H/Si$_{0.5}$Ge$_{0.5}$(100)-(2×1) with two H per dimer, one on each atom, surface Si atom (bonded to 3 Ge, and to Zr of the adsorbate; 0.2 Å above the adsorbate-free surface's top heavy atom) beside the adsorbed product of the step Si-H* + ZrCp(NMe2)3 → Si-Zr(C5H5)(NMe2)2* + HNMe2, adsorbed at a surface density of 0.82 × 10¹⁴ per cm² / r2SCAN+rVV10 (remark: one random arrangement of the alloy; the product may have lower forms) / smallest bond length d(Si–Ge): 2.42 Å / length of the longest silicon–germanium bond: 2.47 Å / distance from surface Si to the bonded Zr atom of the adsorbate: 2.85 Å